Calculated properties

[TM] W2AlC (P63/mmc), +3.38% shear strain between [11-20] and [0001]: density of states within about 0.2 eV of the Fermi level = 0.663 states/eV per atom
[MS-PBEl] AlB2-type ZrB2, +2% [0001] uniaxial strain, lateral dimensions fixed: density of states within about 0.2 eV of the Fermi level = 0.104 states/eV per atom, energy relative to the unstrained cell = 5.066 meV/atom, uniaxial stress, positive in tension = 8.065 GPa
[LDA] rhombohedral S2 Sc3 (R-3m), ε_biax = -4.5% in the (10-10) plane, all other strains zero: density of states within about 0.2 eV of the Fermi level = 0.927 states/eV per atom
[HSE06+D3(BJ)] Hf3S5Te (P3m1), +3% shear strain between [11-20] and [0001]: density of states within about 0.2 eV of the Fermi level = 0.146 states/eV per atom
[r²SCAN] tetragonal Fe1 La1 Si1 (P4/nmm), +1.5% (100) biaxial strain: density of states within about 0.2 eV of the Fermi level = 0.922 states/eV per atom, energy relative to the unstrained cell = 3.306 meV/atom, mean in-plane stress, positive in tension = 1.626 GPa
[HSE] Au3BiS4 (C2/m): density of states within about 0.2 eV of the Fermi level = 0.089 states/eV per atom
[HISS] tetragonal Ca1 Ge1 Pd2 Si1 (P4/nmm): density of states within about 0.2 eV of the Fermi level = 0.348 states/eV per atom
[LDA] Ta5Al (C2/m): density of states within about 0.2 eV of the Fermi level = 0.841 states/eV per atom
[GGA-PBEsol] MgCuSTe (P4/mmm), at 4.5 GPa: density of states within about 0.2 eV of the Fermi level = 0.390 states/eV per atom, mean Fermi velocity = 5.658 10⁵ m/s
[SCAN+rVV10] Fe5PtPd4 (Cmmm): density of states within about 0.2 eV of the Fermi level = 0.565 states/eV per atom, spin polarisation near the Fermi level = -53.30 %, largest spin moment on one atom = 3.192 μB
[r²SCAN] tetragonal Bi1 In2 S1 (P4/mmm): density of states within about 0.2 eV of the Fermi level = 0.337 states/eV per atom, mean Fermi velocity = 9.528 10⁵ m/s
[BLYP] Co2PtAl4 (Imm2): density of states within about 0.2 eV of the Fermi level = 0.473 states/eV per atom
[HISS] Cu3Au-type ScIr3: density of states within about 0.2 eV of the Fermi level = 0.726 states/eV per atom, mean Fermi velocity = 4.896 10⁵ m/s
[vdW-DF3-opt2] hexagonal Fe3 Ir1 (P6_3/mmc), +1.5% (0001) biaxial strain: density of states within about 0.2 eV of the Fermi level = 1.255 states/eV per atom
[MS-PBEl] tetragonal C1 N3 Nb1 Zr3 (P4/mmm): density of states within about 0.2 eV of the Fermi level = 0.353 states/eV per atom
[r²SCAN+SOC] monoclinic S1 Te1 V1 (P2/m): density of states within about 0.2 eV of the Fermi level = 0.412 states/eV per atom, largest spin moment on one atom = 1.498 μB, largest orbital moment on one atom, in size = 0.010 μB
[HISS] monoclinic Co1 Mn1 Ni2 Pd2 (P2/m), under uniaxial strain of +1.5% in the [010] direction (remark: doubtful: it relaxed to a cell whose proportions differ from the given one's by over 8%): density of states within about 0.2 eV of the Fermi level = 0.207 states/eV per atom, spin polarisation near the Fermi level = -8.15 %, largest spin moment on one atom = 4.286 μB, energy relative to the unstrained cell = -52.15 meV/atom, uniaxial stress, positive in tension = 2.318 GPa
[r²SCAN] orthorhombic Al1 Ba3 Ge1 Sn2 (Imm2), under uniaxial strain of -3% in the [100] direction: density of states within about 0.2 eV of the Fermi level = 0.494 states/eV per atom, energy relative to the unstrained cell = 6.582 meV/atom, uniaxial stress, positive in tension = -1.980 GPa
[HSE] tetragonal Cu2 Pt1 Sc3 (P4/mmm): density of states within about 0.2 eV of the Fermi level = 0.497 states/eV per atom
[vdW-DF2] CoNiPd4 (Amm2): density of states within about 0.2 eV of the Fermi level = 1.513 states/eV per atom, spin polarisation near the Fermi level = -76.58 %, largest spin moment on one atom = 2.073 μB
[LDA] monoclinic Ge2 Ni1 Pd1 (P2_1/m), external pressure of 6 GPa: density of states within about 0.2 eV of the Fermi level = 0.327 states/eV per atom
[LDA] tetragonal Mo2 V1 (I4/mmm): density of states within about 0.2 eV of the Fermi level = 0.538 states/eV per atom, mean Fermi velocity = 7.031 10⁵ m/s
[HSE] CoCu2Al3 (P-3m1): density of states within about 0.2 eV of the Fermi level = 0.195 states/eV per atom
[rVV10] HfNi2Zn (P4/mmm): density of states within about 0.2 eV of the Fermi level = 0.656 states/eV per atom, mean Fermi velocity = 4.002 10⁵ m/s, shear modulus (Hill average) = 49.03 GPa, Young's modulus (Hill average) = 131.6 GPa, elastic constant C11 = 177.5 GPa, elastic constant C12 = 118.4 GPa
[GGA-PBEsol] tetragonal O2 Sb1 Sc2 (I4/mmm): density of states within about 0.2 eV of the Fermi level = 0.119 states/eV per atom
[OFR2] hexagonal Mo1 Ni5 (P-62m), external pressure of 10 GPa: density of states within about 0.2 eV of the Fermi level = 1.100 states/eV per atom
[LAK] trigonal Co1 Ni2 Si3 Ta3 (P3m1) (remark: doubtful: the average over energy may be far from the value at the Fermi level itself, and can even change the other way): density of states within about 0.2 eV of the Fermi level = 0.412 states/eV per atom
[r²SCAN] cubic Fe1 Hf1 Ir6 (Fm-3m), using the HfTaIr6 cell parameters: density of states within about 0.2 eV of the Fermi level = 0.931 states/eV per atom, spin polarisation near the Fermi level = 28.96 %, largest spin moment on one atom = 3.414 μB
[GGA-PBEsol] orthorhombic Mo1 Nb6 Rh1 (Pmmm) (remark: doubtful: the k-mesh, or the interpolation on it, may be too coarse): density of states within about 0.2 eV of the Fermi level = 0.621 states/eV per atom
[SCAN+rVV10] hexagonal Ni7 Zr1 (P-6m2), using the TaNi7 cell parameters: density of states within about 0.2 eV of the Fermi level = 1.242 states/eV per atom, spin polarisation near the Fermi level = -65.16 %, largest spin moment on one atom = 0.517 μB
[r²SCAN] SnGeSi4C4 (Cm): density of states within about 0.2 eV of the Fermi level = 0.079 states/eV per atom
[mBEEF] tetragonal Ga1 Nb1 Zr1 (I4/mmm), under uniaxial strain of +2% in the [110] direction: density of states within about 0.2 eV of the Fermi level = 0.845 states/eV per atom